Within HSE06@PBE, cadmium mercury sulfide (CdHgS2) (P3m1) (-2.4% biaxial strain parallel to (10-10)) is found to have a computed direct band gap of 1.126 eV.
Within HSE06 hybrid DFT, aluminum barium niobium oxide (AlBa2NbO6) (P4/mmm) is found to have a computed direct band gap of 2.018 eV.